Crystal  Space group  System  Functional  Remark  Result
YHOSe  P21/m, No. 11  (010) slab, 13.8 Å film  hybrid DFT (HSE06)  -  theoretical smallest direct gap 3.470 eV
Mg2SnGe3O6  Cm, No. 8  -  DFT (r2SCAN)  -  density 4.446 g/cm³; mean distance to the nearest neighbour 2.018 Å; lattice constant a 9.293 Å; lattice constant b 5.234 Å; lattice constant c 7.937 Å; β of the conventional cell 111.4 °
Pt3Al2  P63/mmc, No. 194  (0001) slab, 19.4 Å film  SOGGA  doubtful: it includes the strain energy of another functional's geometry  surface energy 1.4 J/m2
YFeGe2  R-3m, No. 166  -  DFT (PBEsol)  not the ground state  theoretical band gap 0.0 eV
Cu2GeTeSe2  Cmc21  -  DFT (r2SCAN)  -  energy of formation -0.2 eV/atom
In3Si3PTe8  P1, No. 1  middle pair  r2SCAN+D3(BJ)  doubtful  interaction energy of the pair (negative for attraction) 0.083 eV
Mo3Rh5  Amm2  neutral Rh vacancy (site 2 of 3), 32-atom cell, Rh-rich  hybrid DFT (HSE06)  doubtful: it includes the strain energy of another functional's geometry  defect formation energy 3.2 eV
Cs2Mn3Se4  Ibam  neutral Se vacancy, 36-atom cell, from the pure elements  hybrid DFT (HSE06)  not the ground state; doubtful: it includes the strain energy of another functional's geometry  defect formation energy 3.8 eV
CsNa2H2F  Immm  -  r2SCAN+rVV10  -  volume 18 Å³/atom
Nb2CSSe  -  nanosheet  DFT-LDA  -  density of states within about 0.4 eV of the Fermi level 0.272 states/eV per atom
V3Cr5  Im-3m, No. 229  neutral vanadium-on-Cr antisite defect (next to 8 Cr), 32-atom cell, Cr-rich  SevenNet-0 (machine-learned potential)  -  defect formation energy 0.1 eV
ScAl2Si  I-4m2, No. 119  -  r2SCAN+D3(BJ)  -  theoretical band gap 0.0 eV
Zr3CoSi3  C2/m  Ta substituting for Zr (7-fold site), 1 in 18  DFT (r2SCAN)  -  density of states within about 0.4 eV of the Fermi level 0.507 states/eV per atom
VMoC  P3m1, No. 156  -  DFT (r2SCAN)  -  lattice constant a 2.970 Å; lattice constant c 4.562 Å
Pb2O3  -  (001)-oriented slab, about 9 Å thick, with Si for the outermost Pb  hybrid DFT (HSE06)  -  ionization energy 6.1 eV
MgBeHg4S6  Cm, No. 8  -  DFT (r2SCAN)  -  bulk modulus 63 GPa